## rhombohedral Ca3Cu2Al7 intermetallic in R-3m, rhombohedral, r2SCAN-relaxed structure
r2SCAN + Boltzmann transport with a constant mean free path results
remark: this method missed its lab check; the bands' parts of the mean Hall coefficient nearly cancel, so unequal scattering could change even its sign
initial slope dρ_H/dB of the ordinary Hall resistivity for B ∥ a at 295 K (negative if electron-like): 1.34 ×10⁻¹⁰ m³/C
ordinary Hall coefficient R0 in the low-field limit (T = 295 K, H ∥ c, negative for electrons): 2.23 ×10⁻¹⁰ m³/C
orientationally averaged weak-field ordinary Hall coefficient at 295 K: 1.64 ×10⁻¹⁰ m³/C

## hexagonal Lu5Pb3 intermetallic in P6_3/mcm, hexagonal, r2SCAN-relaxed structure
r2SCAN + spin-orbit coupling + Boltzmann transport with a constant mean free path results
remark: the same calculation in r2SCAN missed its lab check
initial slope dρ_H/dB of the ordinary Hall resistivity for B ∥ a at 295 K (negative if electron-like): -13.7 ×10⁻¹⁰ m³/C
ordinary Hall coefficient R0 in the low-field limit (T = 295 K, H ∥ c, negative for electrons): -5.87 ×10⁻¹⁰ m³/C
orientationally averaged weak-field ordinary Hall coefficient at 295 K: -11.1 ×10⁻¹⁰ m³/C